Calculated properties

Q: What does r2SCAN-L give for Ta<sub>5</sub>TiFe<sub>2</sub> (No. 115) (remark: doubtful: it includes the strain energy of another functional's geometry)?
A: The energy of mixing from Ta3Fe and Ti3Fe in the Pm-3n structure is -5.761 meV/atom.